Computed values

compound; symmetry; case; functional; remark; result
LaMgCu2Si2; P-3m1, #164; -; DFT (r2SCAN); -; "interband ε2 (3 eV) 14; interband ε2 (5 eV) 9.0"
FrRb2F3; Immm, #71; -; r2SCAN shifted to the HSE06 gap; -; "refractive index at 589 nm (along a) 1.51; refractive index at 589 nm (along b) 1.51; refractive index at 589 nm (along c) 1.50"
C8H6BrN3O; P-1, #2; -; r2SCAN+rVV10; -; "energy above hull 409 meV/atom; cohesive energy 4.93 eV/atom; density 1.91 g/cm³"
HfIrPdIn; F-43m, #216; 193Ir Mössbauer spectrum; DFT (r2SCAN); -; "isomer shift against Ir metal (Ir) 0.74 mm/s; quadrupole splitting (Ir) 0.00 mm/s"
YCuAuGa2; P4/nmm, #129; -; DFT (r2SCAN); metallic, and in good metals electrons carry most of the heat; "bulk over shear modulus 2.68; longitudinal sound speed 4.22 km/s; transverse sound speed 2.11 km/s; mean sound speed 2.36 km/s; Debye temperature 268 K; minimum lattice thermal conductivity 0.68 W/(m K)"
V2RhPt5; Amm2, #38; -; DFT (r2SCAN); -; "shear modulus 88.6 GPa; Young's modulus 238 GPa; Poisson ratio 0.35; density 16.9 g/cm³; hydrostatic bulk modulus 258 GPa; universal anisotropy index 0.33"
SnAs2; Pbam, #55; -; r2SCAN+rVV10; -; "nearest neighbours (As–As) 2.55 Å; nearest neighbours (Sn–As) 2.61 Å"
Na2LaYS4; P2/m, #10; -; DFT (r2SCAN); -; computed least direct gap 2.82 eV
Pm3TmS6; R-3, #148; -; r2SCAN+rVV10; -; "electron density of states mass 4.8 m_e; effective density of conduction states at 300 K 2.6e+20 per cm³; distance to the next conduction band 0.00 eV; hole mass 1.5 m_e; hole density of states mass 2.4 m_e; effective density of valence states at 300 K 9.1e+19 per cm³"
Mg3Cu2Al; Fd-3m, #227; -; DFT (r2SCAN); -; "unscreened plasma energy of free electrons 3.22 eV; lowest plasmon 12.82 eV; plasmonic quality −ε1/ε2 at 633 nm 1.1; sunlight absorbed by an opaque piece 24 %; daylight through a 10 nm film 17 %; mean interband ε2 from 800 to 2500 nm 83"
Ti2Pd9Zn; P4/mmm, #123; -; DFT (r2SCAN); -; "colour CIELAB (L*) 84; colour CIELAB (a*) 4; colour CIELAB (b*) 1; colour CIELAB (C*) 4"
GdInCl6; C2, #5; -; r2SCAN+rVV10; -; "nearest neighbours (In–Cl) 2.52 Å; nearest neighbours (Gd–Cl) 2.68 Å"